Simulation summary

At the SevenNet-0 (machine-learned potential) level, Ba3CaCo2Na2N2 (Fmmm) (remark: doubtful: the cell and its end members may not have kept one structure) shows a formation energy referenced to the P4/mmm phases of Ba2CoNaN and Ca2CoNaN of 23.15 meV atom⁻¹.